First-principles data

| Compound | Case | Method | Remark | Result |
|---|---|---|---|---|
| OH-terminated α-cristobalite SiO2(101) with 4.9 single Si-OH groups per nm² | band of the bend of CH bonded to two C and Ru (mixed with the C-C stretch of CH bonded to two C and Ru; the highest in wavenumber of 5 such; 2 modes per cell) at the reacting site after the step O-H* + RuCp2 → O-Ru(C5H5)* + CpH, supercell cross-section 1.6 nm² | DFT (PBEsol) | such values missed their lab check in r2SCAN+rVV10; the product may have lower forms | harmonic wavenumber (intensity-weighted mean) 1378 cm-1 |
| c-silicon | In–O defect pair (In(Si)–O(i)), charge 0, Cs symmetry, local vibrational mode: the 2nd highest of 2, mostly of atoms other than the defect's O | RPBE at r2SCAN's lattice | - | harmonic wavenumber (64-site cell, one k-point) 598 cm-1 |